DFT results

Compound & Space group & System & Method & Remark & Theoretical strength σth without Poisson contraction (uniaxial strain, first Cauchy stress peak) [GPa] & Nominal tensile strain at the stress maximum [%] \\
\hline
SiO2 (silica) & P3_121 & α-quartz phase, strained along the (11-20) normal, zero transverse strain & RPBE & not checked against measurements; the crystal gives way abruptly & 36.4 & 25.5 \\